Calculated properties

RPBE//rev-vdW-DF2 predicts that IrO(acac)(ad) → Ir(acac)(ad) + O(ad) on iridium (111) (acac: acetylacetonate) (remark: the top lies below the separated reactants or products) has a transition-state energy relative to the adsorbed reactant of 0.30 eV.